Simulation summary

AsP, antimony substitutional on arsenic (Sb_{As}) in a sheet, 1 in 16 by PET-OMat-S (machine-learned potential) => substitution energy E_sub 0.18 eV
D022 vanadium trialuminide, rhodium substitutional on vanadium (Rh_{V}), 1 in 9 by PET-OMAD-S (machine-learned potential) => substitution energy E_sub -0.72 eV
Ca2PtGe3 (P6/mmm), sodium substitutional on calcium (Na_{Ca}) (next to 8 Ge and 4 Pt), 1 in 8 by PBEsol (remark: doubtful) => substitution energy E_sub 1.70 eV
scheelite-type strontium chromate, tungsten substitutional on chromium (W_{Cr}), 1 in 4 by r²SCAN => substitution energy E_sub -1.97 eV